## Cs3 F6 Rh1 [R-3, rhombohedral]
TASK results
theoretical band gap: 2.87 eV

## ordered Mg0.5Hg0.5S [R-3m, rhombohedral], +1% (0001) biaxial strain
DD-RSH-CAM results
theoretical band gap: 3.07 eV